First-principles data

## Au₂In₂S₃Te (space group C2, no. 5)
r²SCAN results
elastic Debye temperature: 152.2 K

## Sr₂PtAg (space group R3m, no. 160)
optB86b-vdW results
density of states within about 0.2 eV of the Fermi level: 0.652 states/eV per atom

## CoAuCu₄ (space group Pmmm, no. 47)
DFT-LDA results
density of states within about 0.2 eV of the Fermi level: 0.760 states/eV per atom
spin polarisation near the Fermi level: -61.33 %
largest spin moment on one atom: 1.362 μB

## CaNb₂S₆ (space group C2/m, no. 12), -3% uniaxial deformation along [100], cell otherwise fixed
HSE results
calculated band gap: 1.58 eV

## Ta₂TiWCo₈ (space group P-4m2, no. 115), at 2 GPa
MACE-MPA-0 (machine-learned potential) results
volume: 12.4 Å³ per atom

## Ge₅SnS₅Te (space group P3m1, no. 156)
SevenNet-l3i5 (machine-learned potential) results
bulk modulus: 13 GPa

## CuAl₂ (space group I4/mmm, no. 139)
DFT-LDA results
calculated band gap: 0.00 eV
measured: CuAl2 (CuAl2 type, I4/mcm): band gap 0 eV (a metal, no gap)

## D022 Mn₃Ga, at 4 GPa
BEEF-vdW results
calculated band gap: 0.00 eV
measured: Mn3Ga (tetragonal DO22, I4/mmm) at ambient pressure: band gap 0 eV (a metal, no gap)

## Ga₆AlBN₄As₄ (space group P1, no. 1), biaxially strained by +3% in the (001) plane
vdW-DF2 results
remark: doubtful: this method may have relaxed the cell to another structure than the given one
volume: 18.1 Å³ per atom

## C₂H₇N₃O₂ (space group P-1, no. 2), at 4 GPa
PET-OMAD-S+D3(BJ) (machine-learned potential) results
remark: without LO-TO splitting
highest zone-center phonon frequency: 3134 cm⁻¹

## NbNi3 (space group Pmmn), -3% uniaxial strain along [100]
HSE results
calculated band gap: 0.00 eV

## MgZnO₂ (space group Cm, no. 8)
GGA-PBEsol results
volume: 11.9 Å³ per atom